Computed values

orthorhombic HfTi₅CuTe₂ (space group Amm2) by PET-OMAD-S (machine-learned potential) -> Hill shear modulus 58.61 GPa, Hill Young's modulus EH 151.3 GPa, Γ-point frequency of the computational cell's topmost phonon branch 282.5 cm^-1, alloy formation enthalpy from the P6̄2m parent compounds Hf₆CuTe₂ and Ti₆CuTe₂ 24.54 meV atom⁻¹, Voigt-Reuss-Hill Poisson ratio ν_VRH 0.290, aggregate compressional wave velocity VP 5.085 km s⁻¹
trigonal Rb₂GeF₆ by SevenNet-0 (machine-learned potential) -> Hill shear modulus 8.72 GPa, Hill Young's modulus EH 22.89 GPa, C11 43.27 GPa, C12 15.96 GPa, C13 9.46 GPa, C33 31.41 GPa
RuIrO4 (space group I41md) by MACE-MPA-0 (machine-learned potential) -> Hill shear modulus 82.09 GPa, Hill Young's modulus EH 221.8 GPa, C11 408.2 GPa, C12 93.94 GPa, C13 203.8 GPa, C33 457.4 GPa
hexagonal HfNiGe (space group P6₃mc) by PET-OMat-S (machine-learned potential) -> Hill shear modulus 84.39 GPa, Hill Young's modulus EH 210.9 GPa, C11 262.7 GPa, C12 108.0 GPa, C13 84.48 GPa, C33 201.7 GPa